DFT results

Crystal, Space group, System, Method, Wavenumber of the lowest-lying optical phonon at the Brillouin zone centre (negative if imaginary) [cm⁻¹]
PdCl2, C2/m, -, r2SCAN+rVV10, 52.02
Al6P5As, "P-4m2, tetragonal", at 4 GPa, DFT (PBEsol), 73.31
SrC2-II, -, -, DFT (PBEsol), 53.77
fluorite-type NiSi2, -, strained +0.75% in shear between [001] and [110], DFT-LDA, 310.6
Ge, P63/mmc, -, WC, -37.06
LaLuO3, P3m1, -, SevenNet-0+D3(BJ) (machine-learned potential), 92.32
LiBi, "P4/mmm, tetragonal", at 1 GPa, DFT (PBE), 192.8
Cd2SSe, P3m1, -4.5% biaxial strain in the (0001) plane, DFT (PBEsol), 31.74